Calculated properties

Crystal; Space group; Functional; Remark; HfSnO₄–HfZrO₄ mixing energy (Pmmm endmembers as reference) [meV per atom]
Hf2ZrSnO8; Pmmm; r2SCAN+rVV10; doubtful: it includes the strain energy of another functional's geometry; 2.657